First-principles data

With r²SCAN+rVV10, we obtain for ErSmS$_{2}$Br$_{2}$ in No. 25 a hole mass (along b) of 0.21 m_e and a hole mass (along a) of 1.1 m_e.

Calculations on Hg$_{5}$At$_{2}$ in No. 12 with r²SCAN+rVV10 yield a hole mass (along b) of 0.28 m_e, a hole mass (at 3° from the normal to the ab plane) of 0.59 m_e and a hole mass (at 3° from a) of 2.0 m_e.

With r²SCAN+rVV10, we obtain for Cs$_{4}$HSeBr in No. 107 a hole mass (in the ab plane) of 2.0 m_e.

With r²SCAN+rVV10, we obtain for AuCs$_{4}$HCl$_{2}$ in No. 10 a hole mass (along b) of 6.8 m_e and a hole mass (at 3° from [10−1]) of 26 m_e.

Calculations on Ba2Co2PaO6 in R-3m with r²SCAN+U yield a hole mass (in the ab plane) of 5.0 m_e.

With r²SCAN, we obtain for orthorhombic RuPr3O7 in Amm2, orthorhombic a hole mass (along b) of 8.0 m_e and a hole mass (along c) of 12 m_e.

With r²SCAN+U, we obtain for VOF in No. 14 a hole mass (at 2° from c) of 7.0 m_e, a hole mass (along b) of 23 m_e and a hole mass (at 2° from the normal to the bc plane) of 26 m_e.

With r²SCAN+U, we obtain for ZnCoGe2O6 in P21/c a hole mass (at 3° from c) of 6.6 m_e and a hole mass (along b) of 25 m_e.

With r²SCAN, we obtain for Ge$_{2}$SiO$_{6}$ in No. 72 a hole mass (along c) of 2.0 m_e, a hole mass (along a) of 30 m_e and a hole mass (along b) of 35 m_e.

With r²SCAN, we obtain for Cr$_{2}$LaTlO$_{8}$ in No. 126 a hole mass (in the ab plane) of 4.4 m_e and a hole mass (along c) of 2.7 m_e.

With r²SCAN+rVV10, we obtain for ScCsGeSe$_{3}$ in No. 11 a hole mass (along b) of 0.61 m_e, a hole mass (at 2° from [101]) of 0.85 m_e and a hole mass (at 11° from [10−1]) of 15 m_e.

Calculations on C$_{18}$H$_{14}$ClF$_{3}$O$_{2}$ in No. 4 with r²SCAN+rVV10 yield a hole mass (along b) of 5.7 m_e and a hole mass (at 25° from [101]) of 34 m_e.

Calculations on NpMgTl$_{2}$S$_{4}$ in No. 10 with r²SCAN+rVV10 yield a hole mass (at 13° from the normal to the ab plane) of 0.35 m_e, a hole mass (at 13° from a) of 1.5 m_e and a hole mass (along b) of 2.3 m_e.

With r²SCAN+rVV10, we obtain for Ba8P3NBr4 in R-3m a hole mass (in the ab plane) of 5.3 m_e and a hole mass (along c) of 18 m_e.

Calculations on K$_{8}$As$_{2}$Se in No. 71 with r²SCAN+rVV10 yield a hole mass (along a) of 2.9 m_e, a hole mass (along c) of 5.3 m_e and a hole mass (along b) of 6.6 m_e.

Calculations on CdYCaNaF$_{8}$ in No. 119 with r²SCAN yield a hole mass (in the ab plane) of 2.6 m_e and a hole mass (along c) of 15 m_e.

With r²SCAN+U, we obtain for TiLiNa$_{2}$F$_{6}$ in No. 14 a hole mass (at 7° from c) of 40 m_e.

With r²SCAN+rVV10, we obtain for C6H18N4O7S2 in P-1 a hole mass (along a) of 13 m_e.

With r²SCAN+rVV10, we obtain for Cs3KTl2Br6 in C2/m a hole mass (at 13° from [10−1]) of 2.1 m_e, a hole mass (along b) of 4.5 m_e and a hole mass (at 13° from [101]) of 8.3 m_e.

Calculations on Tl2PtBr4Cl2 in C2/m with r²SCAN+rVV10 yield a hole mass (at 3° from the normal to the bc plane) of 1.2 m_e, a hole mass (along b) of 1.7 m_e and a hole mass (at 3° from c) of 2.6 m_e.

With r²SCAN, we obtain for W$_{2}$LaRbO$_{8}$ in No. 12 a hole mass (at 11° from the normal to the bc plane) of 2.7 m_e, a hole mass (along b) of 8.3 m_e and a hole mass (at 11° from c) of 24 m_e.

Calculations on MoFe$_{2}$Sr$_{3}$O$_{9}$ in No. 12 with r²SCAN+U yield a hole mass (along b) of 0.72 m_e, a hole mass (at 2° from c) of 1.8 m_e and a hole mass (at 2° from the normal to the bc plane) of 7.3 m_e.

With r²SCAN, we obtain for AlTa$_{3}$P$_{6}$O$_{24}$ in No. 146 a hole mass (in the ab plane) of 6.8 m_e and a hole mass (along c) of 18 m_e.

With r²SCAN+U, we obtain for VP3O9 in P212121 a hole mass (along b) of 19 m_e, a hole mass (along a) of 27 m_e and a hole mass (along c) of 33 m_e.

Calculations on NpCe$_{2}$Na$_{3}$S$_{6}$ in No. 12 with r²SCAN yield a hole mass (along b) of 43 m_e and a hole mass (along a) of 44 m_e.

Calculations on CeB$_{12}$H$_{12}$ in No. 159 with r²SCAN yield a hole mass (in the ab plane) of 37 m_e and a hole mass (along c) of 17 m_e.

With r²SCAN+rVV10, we obtain for BiS$_{2}$H in No. 62 a hole mass (along b) of 0.47 m_e, a hole mass (along c) of 0.99 m_e and a hole mass (along a) of 2.0 m_e.

With r²SCAN, we obtain for OsRuSb$_{4}$ in No. 10 a hole mass (at 17° from [10−1]) of 0.34 m_e, a hole mass (at 24° from the normal to the bc plane) of 0.37 m_e and a hole mass (along b) of 0.72 m_e.

With r²SCAN+U, we obtain for TaHfMnO$_{6}$ in No. 102 a hole mass (in the ab plane) of 3.7 m_e and a hole mass (along c) of 9.7 m_e.

With r²SCAN+rVV10, we obtain for V$_{3}$UCsO$_{11}$ in No. 14 a hole mass (along c) of 1.6 m_e and a hole mass (along b) of 1.8 m_e.

With r²SCAN, we obtain for InKP$_{2}$O$_{7}$ in No. 14 a hole mass (at 2° from c) of 2.9 m_e and a hole mass (along b) of 4.2 m_e.

Calculations on U$_{2}$CeCs$_{3}$Te$_{6}$ in No. 12 with r²SCAN+rVV10 yield a hole mass (along a) of 8.0 m_e and a hole mass (along b) of 8.3 m_e.